First-principles data

formula & symmetry & method & ΔEg (smallest vertical gap minus band gap, HSE06 with SOC) [eV] & decrease in the HSE06 bandgap on including SOC [eV] \\
\hline
Ge1 P2 Si1 & No. 160 & HSE06 with spin-orbit coupling & 1.52 & 0.00 \\
Ca1 Sn1 Te2 & No. 227 & HSE06 with spin-orbit coupling & 0.00 & 0.14 \\
Cu1 Mg1 Na1 Te2 & No. 156 & HSE06 with spin-orbit coupling & 0.00 & 0.17 \\
Bi1 Na1 S2 & No. 227 & HSE06 with spin-orbit coupling & 0.33 & 0.76 \\